Crystal & Space group & Case & Method & Remark & Result \\
\hline
Ti4ZnInO2 & P-6m2 & +2.4% biaxial strain in the (10-10) plane, other dimensions held & GGA-PBEsol & without LO-TO splitting & top zone-centre optical mode 476 cm-1 \\
FeSi$_2$ & P4/mmm & -1% uniaxial strain along [001] & rVV10 & without LO-TO splitting & top zone-centre optical mode 549 cm-1 \\
SrNiSi & P4/nmm & - & GGA-PBEsol & - & elastic constant C$_{33}$ 26.34 GPa; elastic constant C$_{44}$ 20.09 GPa; direction-averaged Drude plasma frequency 4.214 eV; Drude plasma frequency for light polarized in the basal plane 4.556 eV; bare c-axis plasma frequency ω$_p$,c 3.429 eV; direction-averaged ρλ 14.42 10⁻¹⁶ Ω m² \\
InGa2BSb3P & Cm & +1% biaxial strain in the (010) plane & r2SCAN meta-GGA & - & mean atomic volume 25.6 Å^3/atom \\